## defect chalcopyrite zinc aluminum selenide, at a temperature of 300 K
r²SCAN results
phonon thermal conductivity (κph): 9.4 W/mK
monoisotopic lattice thermal conductivity: 9.7 W/mK
κL at 100 nm grain size: 4.4 W/mK
lattice contribution to the thermal diffusivity: 6.0 mm²/s
volumetric heat capacity at constant volume: 1.56 MJ/(m³ K)
anharmonic phonon line width in % of frequency (heat-capacity-weighted average): 0.73

## ordered Ba0.5Sr0.5As2 (Pm, no. 6)
r2SCAN+rVV10 results
square root of the per-axis mean-square displacement (MSD) of Ba at 0 K: 0.039 Å
square root of the per-axis mean-square displacement (MSD) of Sr at 0 K: 0.044 Å
square root of the per-axis mean-square displacement (MSD) of As at 0 K: 0.046 Å

## Pd2Sc2O7 (Fd-3m, no. 227), at a temperature of 300 K
r²SCAN results
percentage ratio of third-order to harmonic forces under classical thermal sampling: 12
Γ_4ph as a percentage of Γ_total for heat-carrying phonons: 6
percentage contribution of tunneling to thermal conductivity: 5

## CsNdHgSe3 (Cmcm, no. 63)
r2SCAN+rVV10 results
square root of the per-axis mean-square displacement (MSD) of Cs at 298 K: 0.157 Å
square root of the per-axis mean-square displacement (MSD) of Nd at 298 K: 0.110 Å
square root of the per-axis mean-square displacement (MSD) of Hg at 298 K: 0.142 Å
square root of the per-axis mean-square displacement (MSD) of Se at 298 K: 0.114 Å

## Ba6ZnRu2O12 (C2/m, no. 12)
r²SCAN results
mean phonon frequency ⟨ω⟩ for Ba atoms: 108 1/cm
mean phonon frequency ⟨ω⟩ for Zn atoms: 167 1/cm
mean phonon frequency ⟨ω⟩ for Ru atoms: 258 1/cm
mean phonon frequency ⟨ω⟩ for O atoms: 361 1/cm

## CuScS2 (P3m1, no. 156)
r²SCAN results
Kurtz–Perry effective second-harmonic generation coefficient dKP: 43.4 pm/V
max. d_SHG (all polarizations parallel): 99.8 pm/V
nonlinear optical Miller delta δM: 0.075 pm/V

## NaLiAl2Te4 (I-4, no. 82)
r2SCAN+rVV10 results
remark: without LO-TO splitting
highest optical phonon frequency at Γ: 329 1/cm

## SrCaMgAsP (Cmc21)
r2SCAN+rVV10 and r2SCAN results
maximum TSM electromechanical coupling k²: 9.5 %
max. e31,f (clamped film): 0.91 C m⁻²
maximum energy harvesting figure of merit: 5.8 GPa

## V2O5 (Fdd2)
r²SCAN results
remark: signs depend on the cell's orientation
second harmonic generation (SHG) coefficient d32: 4.61 pm/V
second harmonic generation (SHG) coefficient d33: 3.57 pm/V
second harmonic generation (SHG) coefficient d31: 3.02 pm/V

## Er2Si2O7 (P21/c), at 600 K
r²SCAN results
percentage ratio of third-order to harmonic forces under classical thermal sampling: 19
Γ_4ph as a percentage of Γ_total for heat-carrying phonons: 16
percentage contribution of tunneling to thermal conductivity: 16

## spinel zinc chromite
r2SCAN+U results
F_vib including zero-point energy at 50 K: 75 meV per atom
F_vib including zero-point energy at 100 K: 74 meV per atom
F_vib including zero-point energy at 200 K: 68 meV per atom
F_vib including zero-point energy at 298 K: 56 meV per atom
F_vib including zero-point energy at 600 K: -16 meV per atom
F_vib including zero-point energy at 1000 K: -167 meV per atom

## CuFe2(AsO4)2(OH)2 (P-1, no. 2)
r2SCAN+U results
mean phonon frequency ⟨ω⟩ for Cu atoms: 207 1/cm
mean phonon frequency ⟨ω⟩ for Fe atoms: 251 1/cm
mean phonon frequency ⟨ω⟩ for H atoms: 1657 1/cm
mean phonon frequency ⟨ω⟩ for As atoms: 328 1/cm
mean phonon frequency ⟨ω⟩ for O atoms: 461 1/cm

## pertechnetyl fluoride (TcO3F) (P2_1/c, no. 14)
r2SCAN+rVV10 results
E_above_hull: 0.0 meV per atom
cohesion energy: 4.83 eV atom⁻¹
density: 4.21 g/cm^3

## RbBaPS4 (Pnma)
r2SCAN+rVV10 results
mean onsite force constant of the rubidium atoms: 22 N/m
mean onsite force constant of the barium atoms: 74 N/m
mean onsite force constant of the phosphorus atoms: 383 N/m
mean onsite force constant of the sulfur atoms: 137 N/m

## silver hydrogen phosphate (Ag2HPO4) (P3_112, no. 151)
r²SCAN results
mean optical dielectric constant: 3.50

## Ba2PbB6O12 (R-3c, no. 167)
r²SCAN results
remark: without LO-TO splitting
highest optical phonon frequency at Γ: 1526 1/cm

## Hf3GeO8 (P-43m)
r²SCAN results
average linear thermal expansion coefficient at room temperature: 6.1 ×10⁻⁶ K⁻¹
mean coefficient of linear thermal expansion from 300 to 1000 K: 7.3 ×10⁻⁶ K⁻¹
full-QHA average linear expansion coefficient α at room temperature: 6.3 ×10⁻⁶ K⁻¹
mean Gruneisen coefficient γ(300 K): 1.57
(∂P/∂T)_V at room temperature: 4.5 MPa/K
zero-point lattice expansion ΔV/V: 0.62 % of volume

## IrP3O9 (P-1, no. 2)
r²SCAN results
mean phonon frequency ⟨ω⟩ for Ir atoms: 183 1/cm
mean phonon frequency ⟨ω⟩ for P atoms: 641 1/cm
mean phonon frequency ⟨ω⟩ for O atoms: 552 1/cm

## potassium magnesium chloride (KMgCl3) (P4/mbm, no. 127), holes
r2SCAN + SOC results
Seebeck coefficient (1e+18 cm⁻³ doping, 300 K): 663 μV/K
Seebeck coefficient (1e+19 cm⁻³ doping, 300 K): 466 μV/K
Seebeck coefficient (1e+20 cm⁻³ doping, 300 K): 275 μV/K
Seebeck coefficient (1e+21 cm⁻³ doping, 300 K): 110 μV/K

## PbNi(SeO3)2 (Cmc2_1, no. 36)
r2SCAN+U and HSE06 results
maximum TSM electromechanical coupling k²: 37.9 %
max. e31,f (clamped film): 1.89 C m⁻²
maximum energy harvesting figure of merit: 17.5 GPa

## yttrium fluoride (YF3) (P6_3/m, no. 176), electrons
r2SCAN + SOC results
Seebeck coefficient (1e+18 cm⁻³ doping, 900 K): -784 μV/K
Seebeck coefficient (1e+19 cm⁻³ doping, 900 K): -586 μV/K
Seebeck coefficient (1e+20 cm⁻³ doping, 900 K): -390 μV/K
Seebeck coefficient (1e+21 cm⁻³ doping, 900 K): -219 μV/K

## C11b molybdenum disilicide, holes
HSE06 + SOC results
Seebeck coefficient (1e+18 cm⁻³ doping, 900 K): 5 μV/K
Seebeck coefficient (1e+19 cm⁻³ doping, 900 K): 6 μV/K
Seebeck coefficient (1e+20 cm⁻³ doping, 900 K): 6 μV/K
Seebeck coefficient (1e+21 cm⁻³ doping, 900 K): 12 μV/K

## CaMnSbO6 (P-31c, no. 163)
r2SCAN+U results
mean onsite force constant of the calcium atoms: 93 N/m
mean onsite force constant of the manganese atoms: 333 N/m
mean onsite force constant of the antimony atoms: 376 N/m
mean onsite force constant of the oxygen atoms: 200 N/m

## Sr4PdO6 (R-3c, no. 167), electrons
r2SCAN + SOC results
Seebeck coefficient (1e+18 cm⁻³ doping, 900 K): -830 μV/K
Seebeck coefficient (1e+19 cm⁻³ doping, 900 K): -632 μV/K
Seebeck coefficient (1e+20 cm⁻³ doping, 900 K): -433 μV/K
Seebeck coefficient (1e+21 cm⁻³ doping, 900 K): -234 μV/K

## ZrAl8C7 (R-3m, no. 166), at a temperature of 600 K
r²SCAN results
Λ_median of heat-carrying phonons: 11 nm
median phonon group velocity (heat-carrying modes): 4.4 km/s
τ_median of heat-conducting phonons: 2.7 ps

## BaCrSi4O10 (P4/ncc, no. 130)
r2SCAN+U results
highest phonon frequency ω_max: 1282 1/cm
mean vibrational frequency: 488 1/cm
Debye temperature from the first moment of the phonon density of states: 937 K
largest phonon band gap: 203 1/cm
ZPVE: 90.8 meV per atom
isochoric specific heat capacity (298 K): 0.564 kJ/(kg K)

## Cs3ZnH5 (I4/mcm, no. 140)
r²SCAN results
F_vib including zero-point energy at 50 K: 86 meV per atom
F_vib including zero-point energy at 100 K: 80 meV per atom
F_vib including zero-point energy at 200 K: 60 meV per atom
F_vib including zero-point energy at 298 K: 33 meV per atom
F_vib including zero-point energy at 600 K: -81 meV per atom
F_vib including zero-point energy at 1000 K: -284 meV per atom

## MnP2O7 (P-1), at 600 K
r2SCAN+U results
frequency at 50% cumulative lattice thermal conductivity: 85 1/cm
frequency at 90% cumulative lattice thermal conductivity: 327 1/cm

## LaYS3 (P21/m)
r²SCAN results
highest phonon frequency ω_max: 349 1/cm
maximum ωLO(Γ): 349 1/cm
mean vibrational frequency: 183 1/cm
Debye temperature from the first moment of the phonon density of states: 352 K
largest phonon band gap: 0 1/cm
ZPVE: 34.1 meV per atom

## CrP2S7 (C2, no. 5)
r2SCAN+rVV10 results
remark: without LO-TO splitting
highest optical phonon frequency at Γ: 572 1/cm

## BaHo2PdO5 (P4/mbm, no. 127)
r²SCAN results
square root of the per-axis mean-square displacement (MSD) of Ba at 298 K: 0.081 Å
square root of the per-axis mean-square displacement (MSD) of Ho at 298 K: 0.064 Å
square root of the per-axis mean-square displacement (MSD) of Pd at 298 K: 0.058 Å
square root of the per-axis mean-square displacement (MSD) of O at 298 K: 0.088 Å

## Eu2FeH6 (Fm-3m, no. 225)
r2SCAN+U and HSE06 results
frequency of the strongest IR mode: 1473 1/cm
IR intensity of the most intense mode: 3456 km/mol
sum of IR intensities: 5705 km/mol
largest ωLO among the polar modes: 1517 1/cm